First-principles data

optB88-vdW//rev-vdW-DF2 gives the reaction Al(CH3CH(CH2)CH3)3Cl* + NiCl* → Al(CH3CH(CH2)CH3)2Cl* + Ni(CH3CH(CH2)CH3)Cl* on Al-terminated Ni2Al3(10-11) (remark: this method puts whole depositions too far uphill) a reaction energy with each species adsorbed separately of -0.48 eV. RPBE//rev-vdW-DF2 predicts that the reaction Ni(iPr-dad)2* → Ni(iPr-dad)* + iPr-dad* on Ni(111) (iPr-dad: 1,4-diisopropyl-1,4-diazabutadiene) (remark: this method puts whole depositions too far uphill) has a reaction energy with each species adsorbed separately of -1.09 eV. rev-vdW-DF2 predicts that the reaction H2O2* → 2 OH* on Rh(111) precovered with 2.5 Me-amd per nm² (1.57 nm² cell, Me-amd: N,N'-dimethylacetamidinate) (remark: not checked against measurements) has a reaction energy with each species adsorbed separately of -2.71 eV. optB88-vdW//rev-vdW-DF2 gives formation of cyclo[C(CC)CCHCHCH]* and H* from cyclo[C(CC)CHCHCHCH]* on the RuAl(110) facet with Al/Ru termination (remark: not checked against measurements) a reaction energy with each species adsorbed separately of 0.06 eV. r²SCAN+rVV10//rev-vdW-DF2 gives the reaction Cu(acac)* + H* → Cu* + Hacac* on Al/Cu-terminated θ-CuAl2(101) (Hacac: acetylacetone (enol), acac: acetylacetonate) (remark: this method puts whole depositions too far uphill) a reaction energy with each species adsorbed separately of 0.93 eV. r²SCAN+rVV10 predicts that the reaction H2O(g) + C2H5* → OH* + C2H6(g) (exchange with a surface group; the molecule's H atom bonds to the surface group's C atom, and the rest of the molecule stays on the surface) at a surface Al atom on otherwise uncovered (10-10) surface of AlN (adjacent N-H group, surface supercell of 1.23 nm²) (remark: not checked against measurements) has a ΔE_rxn from the separated reactants to the separated products of -1.30 eV. rev-vdW-DF2 on r²SCAN+rVV10 geometries predicts that the reaction Na-O + HF → Na-F + H-O of one molecule with one Na-O bond in amorphous Na2Si2O5 (lowest found in a search over such bonds) (remark: the same calculation in r2SCAN+rVV10 missed its lab check on reaction energies; a learned potential made the glass; the search is unsure in glasses with a metal) has a reaction energy ΔE referenced to the isolated molecule and the bare glass, negative if favorable of -1.89 eV. r²SCAN+rVV10 predicts that the reaction SiH2(g) → SiH2* (addition to dangling bonds; one Si atom bonds to the bare site) at a bare C atom on otherwise hydrogen-terminated diamond(111) (adjacent C-H group, surface supercell of 0.88 nm²) (remark: not checked against measurements; a structure isn't fully relaxed) has an overall reaction energy, from the separated reactants to the product of -2.69 eV. RPBE//rev-vdW-DF2 gives CO2* → CO* + O* on Ru(10-15) precovered with 8.9 O/nm² (periodic surface cell of 1.35 square nanometres) (remark: not checked against measurements; the layer rearranges into a higher form than its reference, and a lower one may exist; the search may have missed a lower arrangement of the layer) a reaction energy with each species adsorbed separately of 0.54 eV. r²SCAN+rVV10 gives the etch step (*Si)(*SiH)SiF2 + HF(g) + HF(g) → (*Si)SiF3 + *SiH2 + HF(g) (HF breaking the Si-Si chain bond, with a second HF as the proton's relay; once the site has reacted with 1 HF) on H-Si(110) surface with each top Si atom singly terminated (lateral cell size: 1.25 nm²) (remark: not checked against measurements; other bonds change too) a ΔE (separated reactants → separated products) of -0.77 eV, a ΔE_rxn from isolated reactants to adsorbed products (before desorption) of -1.10 eV and an E_des of the gaseous product of 0.32 eV. optB88-vdW//rev-vdW-DF2 gives the reaction AlHI* → AlI* + H* on Al-terminated D023-ZrAl3(110) (remark: this method puts whole depositions too far uphill) a reaction energy with each species adsorbed separately of 0.11 eV. r²SCAN+rVV10//rev-vdW-DF2 gives the elementary step Co(CH3N(CH3)CH2CHN(CH3)CH3)(ads) → Co(ads) + CH3N(CH3)CH2CHN(CH3)CH3(ads) on the mixed Co/Si-terminated CoSi2(110) surface (remark: this method puts whole depositions too far uphill) a reaction energy with each species adsorbed separately of -0.54 eV. rev-vdW-DF2//r²SCAN+rVV10 gives the reaction O-H* + Mg(EtCp)2 → O-Mg(EtCp)* + EtCpH (first ligand exchange) on α-cristobalite SiO2(101) with 4.9 single silanols per nm² (1.63 nm² cell) (remark: not checked against measurements) a ΔE_rxn (separated reactants → separated products) of -0.29 eV, an energy of reaction ΔE_r at the most favourable site studied (reactants and products both separated) of -1.04 eV, an E(adsorbed products before desorption) − E(separated reactants) of -1.34 eV and an energy of desorption of the volatile reaction product of 1.05 eV. r²SCAN+rVV10//rev-vdW-DF2 gives the surface dissociation step Ti(CH3)* + * → Ti(CH2)* + H* on Si/Ti-terminated Ti5Si3(0001) (remark: this method puts whole depositions too far uphill; run without spin, with rev-vdW-DF2's change with spin added; the program warned about an electronic state) a reaction energy with each species adsorbed separately of -0.97 eV. optB88-vdW//rev-vdW-DF2 gives the reaction ZrCp2Cl2* + SiH3* → ZrCp2Cl* + SiH3Cl* on Si-terminated ZrSi2(021) (axes c < a < b) (remark: this method puts whole depositions too far uphill) a reaction energy with each species adsorbed separately of 1.21 eV. r²SCAN+rVV10//rev-vdW-DF2 predicts that splitting of HCOOH* into HCO* and OH* on the (111) face of iridium with preadsorbed chlorine at 7.8 × 10¹⁴ cm⁻² (periodic surface cell of 1.03 square nanometres) (remark: not checked against measurements; the layer rearranges into a higher form than its reference, and a lower one may exist; the search may have missed a lower arrangement of the layer) has a reaction energy with each species adsorbed separately of 0.62 eV. HSE06-D3(BJ)//r²SCAN+rVV10 predicts that the etch step (*N)2(*NH)SnF + HCl(g) → (*N)2SnClF···*NH2 (HCl adding across the Sn-N back bond (to *NH); Sn in place of the reacting Si atom) on β-Si3N4(0001) (NH2: 6.0 nm⁻², NH: 6.0 nm⁻²) (lateral cell size: 1.50 nm²) (remark: not checked against measurements) has an energy of the product state with respect to the non-interacting reactants of -1.29 eV. r²SCAN+rVV10 predicts that the ligand transfer F* + CH3COCl → Cl* + CH3COF, which hands Cl to a top Al atom (originally bonded to 3 O and 3 F) on fluorinated α-Al2O3(0001), with 15.3 F per nm² (1.37 nm² cell) (remark: not checked against measurements; a surface atom is also pulled from its site) has an energy of reaction from the isolated reactants to the adsorbed products, without desorption of 2.15 eV. RPBE//rev-vdW-DF2 gives the reaction TaCp2(NH)* + H* → TaCp(NH)* + CpH* on N-terminated ε-TaN(10-11) (remark: this method puts whole depositions too far uphill) a reaction energy with each species adsorbed separately of -0.28 eV. rev-vdW-DF2//r²SCAN+rVV10 predicts that the reaction TiCl3* → TiCl2* + Cl* (further dissociation; following TiCl4 → TiCl3* + Cl*; the grafted Ti is bonded to two O of the surface) on m-ZrO2(-111) (clean) (1.33 nm² simulation cell) (remark: not checked against measurements) has a reaction energy of -0.08 eV. RPBE//rev-vdW-DF2 predicts that the reaction SiO* → O* + Si* on Si-terminated Mo3Si(110) precovered with 17.7 Si per nm² (periodic surface cell of 1.35 square nanometres) (remark: not checked against measurements; the surface itself rearranges; the search may have missed a lower arrangement of the layer) has a reaction energy with each species adsorbed separately of -0.23 eV. rev-vdW-DF2 gives the decomposition of surface-bound CH3CH2I to surface-bound C2H5 and I on Mo(110) with 10.7 coadsorbed CO per nm² (periodic surface cell of 1.12 square nanometres) (remark: not checked against measurements) a reaction energy with each species adsorbed separately of -0.96 eV. rev-vdW-DF2 on r²SCAN+rVV10 geometries gives the reaction Ge-Se + HBr → Ge-Br + H-Se of one molecule with one Ge-Se bond in GeSe2 (amorphous) (3-bond average, typical sites) (remark: the same calculation in r2SCAN+rVV10 missed its lab check on reaction energies; a learned potential made the glass; at some sites the attacked bond doesn't fully break) a reaction energy ΔE referenced to the isolated molecule and the bare glass, negative if favorable of 0.22 eV. r²SCAN+rVV10 gives the reaction Si-O + HBr → Si-Br + H-O of one molecule with one Si-O bond in hydrogen-free a-SiOC containing 9 at.% carbon (Si42C10O64 cell) (one bond chosen as representative, 1.63 Å long, coordination 4 O at the attacked Si and 2 Si at the leaving O, angle at that O 134°) (remark: this method missed its lab check on reaction energies; the glass is a bond-switching model; the attacked bond doesn't fully break) a reaction energy ΔE referenced to the isolated molecule and the bare glass, negative if favorable of 1.30 eV. rev-vdW-DF2 predicts that the dissociation of adsorbed CH2C(C)CH2 into adsorbed CH2CC and CH2 on the Al-terminated NiAl(100) surface (remark: not checked against measurements) has a reaction energy with each species adsorbed separately of 0.16 eV. RPBE//rev-vdW-DF2 predicts that the reaction Sc(N(CH3)2)3* + H* → Sc(N(CH3)2)2* + HN(CH3)2* on Sc/Si-terminated ScSi(010) (axes c < a < b) (remark: this method puts whole depositions too far uphill) has a reaction energy with each species adsorbed separately of 0.90 eV. r²SCAN on r²SCAN+rVV10 geometries predicts that the reaction Si-Si + HCl → Si-Cl + H-Si of one molecule with one Si-Si bond in amorphous SiO_x network with stoichiometry x = 1.75 (represented by Si40O70) (attack at Si bearing 3 O and 1 Si, leaving Si bearing 3 O and 1 Si at 105°, 112° and 116° to the reacting bond, one 2.35 Å bond chosen for low transition-state energy) (remark: the same calculation in r2SCAN+rVV10 missed its lab check on reaction energies; the glass is a bond-switching model) has a reaction energy ΔE referenced to the isolated molecule and the bare glass, negative if favorable of -0.17 eV. r²SCAN+rVV10//rev-vdW-DF2 predicts that AlH(CH3)2Cl* + TiCl3* → Ti(CH3)Cl3* + AlH(CH3)Cl* on Al3Ti(110) (Al termination) (remark: this method puts whole depositions too far uphill; may include the slab's own magnetism) has a reaction energy with each species adsorbed separately of -0.35 eV. RPBE//rev-vdW-DF2 gives the reaction cyclo[C(CH3)CH2CH2CH2CH]* → cyclo[C(CH3)CH2CH2CHCH]* + H* on Hf/N-terminated HfN(100) (remark: not checked against measurements) a reaction energy with each species adsorbed separately of -0.14 eV. rev-vdW-DF2 on r²SCAN+rVV10 geometries gives the reaction As-Se + NH3 → As-NH2 + H-Se of one molecule with one As-Se bond in amorphous As2Se3 (lowest found in a search over such bonds) (remark: the same calculation in r2SCAN+rVV10 missed its lab check on reaction energies; a learned potential made the glass) a reaction energy ΔE referenced to the isolated molecule and the bare glass, negative if favorable of 0.47 eV. RPBE//rev-vdW-DF2 predicts that H2* → 2 H* on aluminum/rhodium-terminated RhAl(110) precovered with 4.9 iodine atoms per square nanometre (periodic surface cell of 1.01 square nanometres) (remark: not checked against measurements) has a reaction energy with each species adsorbed separately of -0.48 eV. RPBE//rev-vdW-DF2 gives W(c-CCHCHCHCHCH)(C6H6)* → W(C6H6)* + c-CCHCHCHCHCH* on W(110) (remark: this method puts whole depositions too far uphill; an adsorbate's ring lies on the surface, and has nearly left its metal) a reaction energy with each species adsorbed separately of 0.33 eV.